Calculated properties

[HSE06 on r2SCAN geometries] InGaZnO4 (amorphous, quench rate = 270 K/ps), Zn atom (bonded to 4 O; 3.63 Å from the defect) at an O vacancy holding one H (charge -1; as H on metal; the missing O was bonded to 1 In, 1 Ga and 2 Zn; nearest metals Ga at 1.9 Å, In at 2.2 Å, Zn at 2.2 Å, Zn at 2.7 Å and Zn at 3.6 Å) (remark: such values missed their lab check; a learned potential made the glass; it may ionize in a larger cell; metals trap two of the electrons, and in HSE06 such forms are almost never as stable as charge +1; the sign means little, as η is near 1): ⁶⁷Zn quadrupolar coupling constant C_Q = 15.8 MHz